DFT results

compound; case; functional; remark; calculated band gap Eg (counting any defect levels) [eV]
monoclinic (P21/c) HfO2 with Ni on 3.12% of the cation sites and compensating vacancies on 1.56% of the O sites; stress-free, one quasi-random Hf31NiO63 cell; HSE06 on r²SCAN+rVV10 geometries; not checked against measurements; 4.6